Q: What does PBEsol + transition-state theory with r2SCAN vibrations give for the Ni adatom on Al/Ni-terminated D513 Ni2Al3(11-20) (ideal cut) (remark: the same calculation in r2SCAN missed its lab check on pure metals' adatoms; this ideal face wouldn't be stable in equilibrium)?
A: The log10 of the defect diffusion coefficient in cm²/s at 300 °C perpendicular to [001] is -24.9, the lg(δD) for surface mass transport, δD in cm³/s, T = 100 °C, across [001], stoichiometric crystal is -49.8, the lg(δD) for surface mass transport, δD in cm³/s, T = 300 °C, across [001], stoichiometric crystal is -35.6 and the lg(δD) for surface mass transport, δD in cm³/s, T = 400 °C, across [001], stoichiometric crystal is -31.7.

Task: estimate the PBEsol + transition-state theory with r2SCAN vibrations result for aluminum–vanadium divacancy in Al3V (vanadium trialuminide) (I4/mmm, #139) (D022 structure) (remark: the same calculation in r2SCAN missed its lab check on diffusion in compounds; a lower path may exist; uses lower magnetic states in which it wasn't relaxed).
Answer: log10 of the basal-plane defect diffusion coefficient in cm²/s at 300 °C -19.7

Q: What does RPBE + transition-state theory with r2SCAN vibrations give for complex of one Si atom on an Pd site and one Pd vacancy in Pd2Si (dipalladium silicide) (P-62m, #189) (remark: the same calculation in r2SCAN missed its lab check on diffusion in compounds; its lowest form is 2 × Pd vacancy plus Si interstitial; the vibrations may not be converged with the k-points; a lower path may exist; may depend on the cell's size; the crystal distorts easily, so it may depend on the cell; may be far off, as the crystal is nearly unstable)?
A: The log10(D_defect,c / cm² s⁻¹) at 300 °C is -11.8.

Q: What does RPBE + transition-state theory with r2SCAN vibrations give for interstitial Sc in ScSi (Cmcm) (remark: the same calculation in r2SCAN missed its lab check on diffusion in compounds)?
A: The lg D of the migrating defect in the [010] direction (b axis), D in cm² s⁻¹, 300 °C is -13.5.

Q: What does RPBE + transition-state theory with r2SCAN vibrations give for the Cu vacancy on the Al/Cu-terminated (20-1) surface of C2/m CuAl (top atoms shifted to the lowest form found in the cut's own cell, cell with β = 125°) (remark: the same calculation in r2SCAN missed its lab check on pure metals' adatoms; this form of the face wouldn't be stable in equilibrium)?
A: The log₁₀(D_∥ / cm² s⁻¹) of the defect at 300 °C, parallel to [0-10] is -7.5.

Task: estimate the r2SCAN + transition-state theory with r2SCAN vibrations result for a native aluminum interstitial (Al_i) in CaAl4 (I4/mmm, #139) (remark: this method missed its lab check on diffusion in compounds).
Answer: log10(D_defect,c / cm² s⁻¹) at 300 °C -7.8

Q: What does PBEsol + transition-state theory with r2SCAN vibrations give for a vacancy on the silicon sublattice (V_Si) in HfSi2 (hafnium disilicide) (Cmcm, #63) (remark: the same calculation in r2SCAN missed its lab check on diffusion in compounds)?
A: The log10(D_defect,c / cm² s⁻¹) at 300 °C is -5.9.

Q: What does r2SCAN + transition-state theory with r2SCAN vibrations give for Hf adatom on D0_22 Al3Hf(101) (Al-terminated) (ideal cut, lowest-energy termination) (remark: this method missed its lab check on pure metals' adatoms; its lowest form is Hf on Al's site plus Al adatom; may include the magnetism of the slab's underside; uses lower magnetic states in which it wasn't relaxed)?
A: The log₁₀(D_∥ / cm² s⁻¹) of the defect at 300 °C, parallel to [010] is -11.1, the log₁₀ δD (surface mass transport, cm³/s, 100 °C, along [010], stoichiometric) is -41.8, the log₁₀ δD (surface mass transport, cm³/s, 300 °C, along [010], stoichiometric) is -31.0 and the log₁₀ δD (surface mass transport, cm³/s, 400 °C, along [010], stoichiometric) is -28.0.

Task: estimate the r2SCAN + transition-state theory with r2SCAN vibrations result for the Ir vacancy on fcc Ir(210) (ideal cut) (remark: this method missed its lab check on pure metals' adatoms; this ideal face wouldn't be stable in equilibrium).
Answer: log10 of the defect diffusion coefficient in cm²/s at 300 °C perpendicular to [001] -14.8

Q: What does RPBE + transition-state theory with r2SCAN vibrations give for complex of one Si atom on an Ta site and one Ta vacancy in TaSi2 (tantalum disilicide) (P6_222, #180) (remark: the same calculation in r2SCAN missed its lab check on diffusion in compounds; a lower path may exist)?
A: The log10 of the basal-plane defect diffusion coefficient in cm²/s at 300 °C is -41.4.

Task: estimate the r2SCAN + transition-state theory with r2SCAN vibrations result for complex of one Al atom on an Ni site and one Ni vacancy in NiAl3 (Pnma, #62) (remark: this method missed its lab check on diffusion in compounds; a lower path may exist).
Answer: lg D of the migrating defect in the [010] direction (b axis), D in cm² s⁻¹, 300 °C -20.9

Task: estimate the PBEsol + transition-state theory with r2SCAN vibrations result for complex of one Al atom on an Hf site and one Hf vacancy in AlHf (Cmcm, #63) (remark: the same calculation in r2SCAN missed its lab check on diffusion in compounds; its lowest form is Al vacancy plus 2 × Al on Hf's site; a lower path may exist).
Answer: log10(D_defect,c / cm² s⁻¹) at 300 °C -18.7

Task: estimate the r2SCAN + transition-state theory with r2SCAN vibrations result for the Co adatom on Si-terminated fluorite CoSi2(311) (ideal cut, lowest-energy termination) (remark: this method missed its lab check on pure metals' adatoms; its lowest form is Si vacancy plus Si adatom plus Co adatom; the vibrations may not be converged with the k-points; the vibrations' electronic state is unsure; this ideal face wouldn't be stable in equilibrium).
Answer: log₁₀(D_∥ / cm² s⁻¹) of the defect at 300 °C, parallel to [0-11] -12.9, log₁₀ δD (surface mass transport, cm³/s, 100 °C, along [0-11], stoichiometric) -34.9, log₁₀ δD (surface mass transport, cm³/s, 300 °C, along [0-11], stoichiometric) -26.8 and log₁₀ δD (surface mass transport, cm³/s, 400 °C, along [0-11], stoichiometric) -24.5

Task: estimate the PBEsol + transition-state theory with r2SCAN vibrations result for a native titanium interstitial (Ti_i) in Ti5Si3 (pentatitanium trisilicide) (P6_3/mcm, #193) (remark: the same calculation in r2SCAN missed its lab check on diffusion in compounds; its lowest form is Ti on Si's site plus Si interstitial).
Answer: log10(D_defect,c / cm² s⁻¹) at 300 °C -7.2

Task: estimate the PBEsol + transition-state theory with r2SCAN vibrations result for V_OsV_Si in OsSi (osmium monosilicide) (Pm-3m, #221) (remark: the same calculation in r2SCAN missed its lab check on diffusion in compounds; a lower path may exist).
Answer: log₁₀ of the defect's own diffusivity (cm²/s, not multiplied by defect concentration) at 300 °C -25.3

Task: estimate the RPBE + transition-state theory with r2SCAN vibrations result for the Al adatom on Al-terminated D023 Al3Zr(112) (ideal cut, lowest-energy termination) (remark: the same calculation in r2SCAN missed its lab check on pure metals' adatoms).
Answer: log10 of the defect diffusion coefficient in cm²/s at 300 °C perpendicular to [-110] -9.0, lg(δD) for surface mass transport, δD in cm³/s, T = 100 °C, across [-110], stoichiometric crystal -28.9, lg(δD) for surface mass transport, δD in cm³/s, T = 300 °C, across [-110], stoichiometric crystal -21.8 and lg(δD) for surface mass transport, δD in cm³/s, T = 400 °C, across [-110], stoichiometric crystal -19.9

Task: estimate the PBEsol + transition-state theory with r2SCAN vibrations result for Al vacancy in Os2Al3 (I4/mmm) (remark: the same calculation in r2SCAN missed its lab check on diffusion in compounds; uses lower magnetic states in which it wasn't relaxed).
Answer: log10 of the basal-plane defect diffusion coefficient in cm²/s at 300 °C -10.4

Task: estimate the RPBE + transition-state theory with r2SCAN vibrations result for the Al vacancy on Al/Nb-terminated D022 Al3Nb(112) (ideal cut) (remark: the same calculation in r2SCAN missed its lab check on pure metals' adatoms; its lowest form is Nb vacancy plus Nb on Al's site).
Answer: log₁₀(D_∥ / cm² s⁻¹) of the defect at 300 °C, parallel to [11-1] -15.3, log₁₀ δD (surface mass transport, cm³/s, 100 °C, along [11-1], stoichiometric) -47.9, log₁₀ δD (surface mass transport, cm³/s, 300 °C, along [11-1], stoichiometric) -34.2 and log₁₀ δD (surface mass transport, cm³/s, 400 °C, along [11-1], stoichiometric) -30.4

Task: estimate the RPBE + transition-state theory with r2SCAN vibrations result for complex of one Zr atom on an Al site and one Al vacancy in AlZr (Cmcm, #63) (remark: the same calculation in r2SCAN missed its lab check on diffusion in compounds; a lower path may exist).
Answer: lg D of the migrating defect in the [010] direction (b axis), D in cm² s⁻¹, 300 °C -20.5

Task: estimate the PBEsol + transition-state theory with r2SCAN vibrations result for a vacancy on the hafnium sublattice (V_Hf) in HfSi (hafnium monosilicide) (Pnma, #62) (remark: the same calculation in r2SCAN missed its lab check on diffusion in compounds; a lower path may exist).
Answer: log10(D_defect,c / cm² s⁻¹) at 300 °C -36.4

Task: estimate the RPBE + transition-state theory with r2SCAN vibrations result for a vacancy on the aluminum sublattice (V_Al) in AlIr (Pm-3m, #221) (remark: the same calculation in r2SCAN missed its lab check on diffusion in compounds).
Answer: log₁₀ of the defect's own diffusivity (cm²/s, not multiplied by defect concentration) at 300 °C -20.4

Task: estimate the r2SCAN + transition-state theory with r2SCAN vibrations result for complex of one Al atom on an Ni site and one Ni vacancy in Al3Ni5 (Cmmm, #65) (with the a axis shorter than b) (remark: this method missed its lab check on diffusion in compounds; a lower path may exist).
Answer: lg D of the migrating defect in the [010] direction (b axis), D in cm² s⁻¹, 300 °C -22.1

Task: estimate the RPBE + transition-state theory with r2SCAN vibrations result for a vacancy on the niobium sublattice (V_Nb) in NbSi2 (niobium disilicide) (P6_222, #180) (remark: the same calculation in r2SCAN missed its lab check on diffusion in compounds; a lower path may exist).
Answer: log10 of the basal-plane defect diffusion coefficient in cm²/s at 300 °C -39.9

Task: estimate the r2SCAN + transition-state theory with r2SCAN vibrations result for a single silicon adatom on the silicon-terminated (011) face of MnP-structured IrSi (ideal cut, lowest-energy termination) (remark: this method missed its lab check on pure metals' adatoms; the perfect crystal would probably distort at 0 K; the crystal distorts easily, so it may depend on the cell).
Answer: log10 of the defect diffusion coefficient in cm²/s at 300 °C perpendicular to [100] -7.1

Q: What does PBEsol + transition-state theory with r2SCAN vibrations give for V_CuV_Al in AlCu3 (Pmmn, #59) (with the a axis shorter than b) (remark: the same calculation in r2SCAN missed its lab check on diffusion in compounds; its lowest form is 2 × Cu vacancy plus Cu on Al's site; a lower path may exist)?
A: The log10(D_defect,c / cm² s⁻¹) at 300 °C is -11.8.

Task: estimate the PBEsol + transition-state theory with r2SCAN vibrations result for the homoepitaxial Cu adatom on fcc Cu(111) (ideal cut) (remark: the same calculation in r2SCAN missed its lab check; the barrier is too low for transition-state theory).
Answer: decimal logarithm of the defect diffusivity in cm²/s at 300 °C -4.0, log10 of the surface diffusivity δD_s in cm³/s at 100 °C -23.4, log10 of the surface diffusivity δD_s in cm³/s at 300 °C -18.8 and log10 of the surface diffusivity δD_s in cm³/s at 400 °C -17.5

Q: What does PBEsol + transition-state theory with r2SCAN vibrations give for the Si vacancy defect on the MnP-type RhSi(101) surface terminated by both Rh and Si atoms (top atoms shifted to the lowest form found in the cut's own cell) (remark: the same calculation in r2SCAN missed its lab check on pure metals' adatoms)?
A: The log₁₀(D_∥ / cm² s⁻¹) of the defect at 300 °C, parallel to [010] is -7.4, the log₁₀ δD (surface mass transport, cm³/s, 100 °C, along [010], stoichiometric) is -31.6, the log₁₀ δD (surface mass transport, cm³/s, 300 °C, along [010], stoichiometric) is -24.3 and the log₁₀ δD (surface mass transport, cm³/s, 400 °C, along [010], stoichiometric) is -22.3.

Q: What does r2SCAN + transition-state theory with r2SCAN vibrations give for a vacancy on the ruthenium sublattice (V_Ru) in Ru2Si (Pnma, #62) (remark: this method missed its lab check on diffusion in compounds)?
A: The log10(D_defect,c / cm² s⁻¹) at 300 °C is -16.8.

Task: estimate the RPBE + transition-state theory with r2SCAN vibrations result for a single Ru vacancy at the mixed Ru/Si-terminated RuSi(110) surface (CsCl type) (ideal cut) (remark: the same calculation in r2SCAN missed its lab check on pure metals' adatoms).
Answer: log10 of the defect diffusion coefficient in cm²/s at 300 °C perpendicular to [001] -26.7, lg(δD) for surface mass transport, δD in cm³/s, T = 100 °C, across [001], stoichiometric crystal -52.4, lg(δD) for surface mass transport, δD in cm³/s, T = 300 °C, across [001], stoichiometric crystal -37.2 and lg(δD) for surface mass transport, δD in cm³/s, T = 400 °C, across [001], stoichiometric crystal -33.0

Task: estimate the RPBE + transition-state theory with r2SCAN vibrations result for the Si adatom on the Lu-terminated LuSi(010) surface (CrB structure) (ideal cut, lowest-energy termination) (remark: the same calculation in r2SCAN missed its lab check on pure metals' adatoms; this ideal face wouldn't be stable in equilibrium).
Answer: log₁₀(D_∥ / cm² s⁻¹) of the defect at 300 °C, parallel to [001] -11.9

Task: estimate the RPBE + transition-state theory with r2SCAN vibrations result for the Rh vacancy on Al-terminated CsCl-type RhAl(210) (ideal cut, lowest-energy termination) (remark: the same calculation in r2SCAN missed its lab check on pure metals' adatoms).
Answer: log₁₀(D_∥ / cm² s⁻¹) of the defect at 300 °C, parallel to [001] -16.2, log₁₀ δD (surface mass transport, cm³/s, 100 °C, along [001], stoichiometric) -43.9, log₁₀ δD (surface mass transport, cm³/s, 300 °C, along [001], stoichiometric) -31.7 and log₁₀ δD (surface mass transport, cm³/s, 400 °C, along [001], stoichiometric) -28.3

Task: estimate the PBEsol + transition-state theory with r2SCAN vibrations result for the Al adatom on Al/Ta-terminated D022 Al3Ta(112) (ideal cut) (remark: the same calculation in r2SCAN missed its lab check on pure metals' adatoms; uses lower magnetic states in which it wasn't relaxed).
Answer: log10 of the defect diffusion coefficient in cm²/s at 300 °C perpendicular to [11-1] -5.7, lg(δD) for surface mass transport, δD in cm³/s, T = 100 °C, across [11-1], stoichiometric crystal -23.5, lg(δD) for surface mass transport, δD in cm³/s, T = 300 °C, across [11-1], stoichiometric crystal -18.7 and lg(δD) for surface mass transport, δD in cm³/s, T = 400 °C, across [11-1], stoichiometric crystal -17.4